Computed values

Formula & Symmetry & System & Method & Result \\
\hline
monoclinic Hf$_2$Co$_4$Ga$_3$(110) surface & C2/m, monoclinic & film thickness 11.1 Å & DFT (PBEsol) & DOS near E$_F$ (about ±0.2 eV) 0.626 states/eV per atom; electron spin polarization in an energy window around E$_F$ 3.04 %; largest local magnetic moment (spin contribution) 0.072 Bohr magnetons \\
rhombohedral Sc$_4$RhInGa$_2$(11$\bar{2}$0) surface & R$\bar{3}$m, rhombohedral & film thickness 9.5 Å & optPBE-vdW & DOS near E$_F$ (about ±0.2 eV) 0.797 states/eV per atom \\
orthorhombic Ni$_2$GaGe$_2$ & Pmmn, orthorhombic & - & hybrid DFT (HSE06) & DOS near E$_F$ (about ±0.2 eV) 0.226 states/eV per atom \\
Hf$_5$C$_4$N & - & slab model of the (100) surface, ~11 Å thick ({310} of the parent cubic lattice) & DFT (r2SCAN) & DOS near E$_F$ (about ±0.2 eV) 0.120 states/eV per atom \\
tetragonal Sc$_2$Pd$_2$Sn(100) surface & P4/mbm, tetragonal & film thickness 3.7 Å & r2SCAN+SOC & DOS near E$_F$ (about ±0.2 eV) 0.436 states/eV per atom \\
monoclinic NbPt$_6$Ni$_2$(100) surface & C2/m, monoclinic & film thickness 16.5 Å & HSE12s & DOS near E$_F$ (about ±0.2 eV) 0.587 states/eV per atom \\
tetragonal Ir$_8$In(110) surface & I4/mmm, tetragonal & film thickness 11.6 Å & TASK & DOS near E$_F$ (about ±0.2 eV) 1.088 states/eV per atom \\
ScZrIrAg & F-43m & - & vdW-DF-cx & DOS near E$_F$ (about ±0.2 eV) 0.816 states/eV per atom; mean magnitude of the group velocity on the Fermi surface 3.373 10⁵ m/s \\
hexagonal La$_3$Co$_3$Bi(0001) surface & P6$_3$/m, hexagonal & film thickness 6.3 Å & DFT (r2SCAN) & DOS near E$_F$ (about ±0.2 eV) 0.553 states/eV per atom; electron spin polarization in an energy window around E$_F$ -9.91 %; largest local magnetic moment (spin contribution) 0.520 Bohr magnetons \\
Hf6PtSe2 & P-62m & (10-10) surface, 12.8 Å film & hybrid DFT (HSE06) & DOS near E$_F$ (about ±0.2 eV) 0.533 states/eV per atom \\
BaAg2Ge2 & I4/mmm & (100) surface, 6.8 Å film & r2SCAN+SOC & DOS near E$_F$ (about ±0.2 eV) 0.418 states/eV per atom \\
orthorhombic HfRhAs(001) surface & Pnma, orthorhombic & film thickness 11.3 Å & DFT (r2SCAN) & DOS near E$_F$ (about ±0.2 eV) 0.353 states/eV per atom \\
Ti3Mo5 & C2/m & (010) surface, 11.2 Å film & hybrid DFT (HSE06) & DOS near E$_F$ (about ±0.2 eV) 0.747 states/eV per atom \\
RhNiCu2 & C2/m & (010) surface, 7.7 Å film & DFT (PBEsol) & DOS near E$_F$ (about ±0.2 eV) 1.304 states/eV per atom; electron spin polarization in an energy window around E$_F$ -29.20 %; largest local magnetic moment (spin contribution) 0.622 Bohr magnetons \\
orthorhombic VNiSi(010) surface & Pnma, orthorhombic & film thickness 3.5 Å & PBEsol+SOC & DOS near E$_F$ (about ±0.2 eV) 0.927 states/eV per atom; largest local magnetic moment (spin contribution) 0.681 Bohr magnetons; magnitude of the largest atomic orbital magnetic moment 0.011 Bohr magnetons \\
hexagonal IrB$_3$ & P6$_3$/mmc, hexagonal & - & r2SCAN+SOC & DOS near E$_F$ (about ±0.2 eV) 0.363 states/eV per atom \\